Computed values

The reaction Al(NMe2)2* + F* → Al vacancy + AlF(NMe2)2(g) at a top Al atom (originally bonded to 5 F) on amorphous AlF₃ model (1.39 nm^2 surface supercell) was studied in rev-vdW-DF2//r2SCAN+rVV10 (remark: not checked against measurements; one site of one small amorphous model), where its etch product desorption energy equals 3.97 eV.
Within r2SCAN+rVV10, the reaction Co(Me2amd)2* → Co(Me2amd)2(g) (Me2amd = N,N'-dimethylacetamidinate) at the added Co atom (originally bonded to 3 Co) on Co(0001) with an adatom (1.31 nm^2 surface supercell) (remark: not checked against measurements; a state may be metastable; another spin state is close in energy) is found to have an etch product desorption energy of 4.29 eV.
Within r2SCAN+rVV10, the reaction Li(OCH3)* → Li vacancy + Li(OCH3)(g) at a top Li atom (originally bonded to 5 F) on (100) LiF surface (1.18 nm^2 surface supercell) (remark: not checked against measurements) is found to have an etch product desorption energy of 3.89 eV.
Within HSE06-D3(BJ)//r2SCAN+rVV10, the reaction Hf(CH3COO)3* + F* → Hf vacancy + HfF(CH3COO)3(g) at a top Hf atom (originally bonded to 6 F) on (100) HfF₄ surface (1.52 nm^2 surface supercell) (remark: not checked against measurements) is found to have an etch product desorption energy of 5.04 eV.
The reaction Sc(acac)3* → Sc vacancy + Sc(acac)3(g) at a top Sc atom (originally bonded to 5 F) on ScF3(100) at its fivefold site (1.62 nm² cell) was studied in HSE06-D3(BJ)//r2SCAN+rVV10 (remark: not checked against measurements; a state may be metastable; includes a rearrangement of the surface; the vacancy's form may be peculiar to r2SCAN+rVV10), where its etch product desorption energy equals 3.02 eV.
Within ωB97M-V//r2SCAN+rVV10, the reaction Zn(hfac)2* → Zn vacancy + Zn(hfac)2(g) at a top Zn atom (originally bonded to 4 F and 1 O) on fluorinated wurtzite ZnO(10-10), with 11.9 F per nm² (1.34 nm² cell) (remark: not checked against measurements; a structure isn't fully relaxed; the surface is metastable, as it has a lower form) is found to have an etch product desorption energy of 2.37 eV.
Within HSE06-D3(BJ)//r2SCAN+rVV10, the reaction Al(C2H5)* + 2 F* → Al vacancy + AlF2(C2H5)(g) at a top Al atom (originally bonded to 3 O and 3 F) on fluorine-passivated α-Al₂O₃(0001) with 15.3 fluorine atoms per nm² (1.37 nm^2 surface supercell) (remark: not checked against measurements) is found to have an etch product desorption energy of 3.30 eV.
The reaction Ga(SCH3)* + 2 F* → Ga vacancy + GaF2(SCH3)(g) at a top Ga atom (originally bonded to 3 F and 2 O) on fluorinated β-Ga2O3(010), with 11.6 F per nm² (1.37 nm² cell) was studied in RPBE//r2SCAN+rVV10 (remark: not checked against measurements; the surface is metastable, as it has a lower form), where its etch product desorption energy equals 2.48 eV.
The reaction Hf(hfac)2* + 2 F* → Hf vacancy + HfF2(hfac)2(g) at a top Hf atom (originally bonded to 5 F and 1 O) on amorphous HfO₂ with 6.7×10¹⁴ F atoms/cm² (1.19 nm^2 surface supercell) was studied in ωB97M-V//r2SCAN+rVV10 (remark: not checked against measurements; crowded by its periodic images; one patch of a glass that a learned potential made; the surface is metastable, as it has a lower form), where its etch product desorption energy equals 4.77 eV.
Within HSE06-D3(BJ)//r2SCAN+rVV10, the reaction In(HCOO)2* + F* → In vacancy + InF(HCOO)2(g) at a top In atom (originally bonded to 6 F) on InF3(01-12) (1.17 nm² cell) (remark: not checked against measurements; a state may be metastable) is found to have an etch product desorption energy of 4.57 eV.
The reaction La(CH3)2* + F* → La vacancy + LaF(CH3)2(g) at a top La atom (originally bonded to 9 F) on (0001) LaF₃ surface (1.33 nm^2 surface supercell) was studied in RPBE//r2SCAN+rVV10 (remark: not checked against measurements), where its etch product desorption energy equals 2.41 eV.
The reaction Mg(CO)* + 2 F* → Mg vacancy + MgF2(CO)(g) at a top Mg atom (originally bonded to 5 F) on (110) MgF₂ surface (1.58 nm^2 surface supercell) was studied in r2SCAN+rVV10 (remark: not checked against measurements), where its etch product desorption energy equals 6.29 eV.
Within HSE06-D3(BJ)//r2SCAN+rVV10, the reaction Y(HCOO)* + 2 F* → Y vacancy + YF2(HCOO)(g) at a top Y atom (originally bonded to 3 O and 3 F) on fluorinated bixbyite Y₂O₃(111) with 3.1 F/nm² (1.94 nm^2 surface supercell) (remark: not checked against measurements; a state may be metastable) is found to have an etch product desorption energy of 8.01 eV.
The reaction Zn(CH3CN)* + 2 Cl* → Zn vacancy + ZnCl2(CH3CN)(g) at a top Zn atom (originally bonded to 4 Cl) on delta-ZnCl₂ (100) (1.82 nm^2 surface supercell) was studied in ωB97M-V//r2SCAN+rVV10 (remark: not checked against measurements), where its etch product desorption energy equals 2.38 eV.
The reaction Hf(NMe2)2* + 2 F* → Hf vacancy + HfF2(NMe2)2(g) at a top Hf atom (originally bonded to already come out onto the surface, 6.3 Å from its site, and has 6 F) on fluorinated monoclinic HfO2(-111), with 18.3 F per nm² (in a rebuilt form of the surface, 1.31 nm² cell) was studied in r2SCAN+rVV10 (remark: not checked against measurements; the surface has many rebuilt forms, and lower ones may exist; the surface is metastable, as it has a lower form), where its etch product desorption energy equals 3.03 eV.
The reaction Zr(hfac)3* + F* → Zr vacancy + ZrF(hfac)3(g) at a top Zr atom (originally bonded to 6 F) on beta-ZrF₄ (1̄11) (1.80 nm^2 surface supercell) was studied in ωB97M-V//r2SCAN+rVV10 (remark: not checked against measurements; a state may be metastable), where its etch product desorption energy equals 2.32 eV.
Within rev-vdW-DF2//r2SCAN+rVV10, the reaction HfH4* → Hf vacancy + HfH4(g) at a top Hf atom (originally bonded to 6 F) on (100) HfF₄ surface (1.52 nm^2 surface supercell) (remark: not checked against measurements) is found to have an etch product desorption energy of 3.78 eV.
The reaction Ni(CH3)* + Cl* → Ni vacancy + NiCl(CH3)(g) at a top Ni atom (originally bonded to 5 Cl) on (101̄4) NiCl₂ surface (1.44 nm^2 surface supercell) was studied in RPBE//r2SCAN+rVV10 (remark: not checked against measurements; another spin state is close in energy; its electronic state is in doubt), where its etch product desorption energy equals 0.82 eV.
The reaction Ag(NMe2)* → Ag vacancy + Ag(NMe2)(g) at a top Ag atom (originally bonded to 4 Cl) on (100) AgCl surface (1.81 nm^2 surface supercell) was studied in HSE06-D3(BJ)//r2SCAN+rVV10 (remark: not checked against measurements; includes a rearrangement of the surface; the whole slab distorted, so it may not be the real surface), where its etch product desorption energy equals 3.03 eV.
The reaction Co(acac)2* → Co vacancy + Co(acac)2(g) at a top Co atom (originally bonded to 5 Cl) on (101̄4) CoCl₂ surface (1.49 nm^2 surface supercell) was studied in rev-vdW-DF2//r2SCAN+rVV10 (remark: not checked against measurements; another spin state is close in energy; its electronic state is in doubt), where its etch product desorption energy equals 1.30 eV.
Within RPBE//r2SCAN+rVV10, the reaction Al(CH3)3* → Al vacancy + Al(CH3)3(g) at a top Al atom (originally bonded to 4 F and 2 O) on amorphous AlOF model (restructured surface, 1.39 nm² supercell) (remark: not checked against measurements; a state may be metastable; one site of one small amorphous model) is found to have an etch product desorption energy of 0.87 eV.
Within r2SCAN+rVV10, the reaction Mn(hfac)2* → Mn vacancy + Mn(hfac)2(g) at a top Mn atom (originally bonded to 5 Cl) on (101̄4) MnCl₂ surface (1.58 nm^2 surface supercell) (remark: not checked against measurements) is found to have an etch product desorption energy of 2.15 eV.
Within RPBE//r2SCAN+rVV10, the reaction In(HCOO)3* → In vacancy + In(HCOO)3(g) at a top In atom (originally bonded to 3 O and 3 F) on fluorinated bixbyite In₂O₃(111) with 3.4 F/nm² (1.78 nm^2 surface supercell) (remark: not checked against measurements; a state may be metastable) is found to have an etch product desorption energy of 1.38 eV.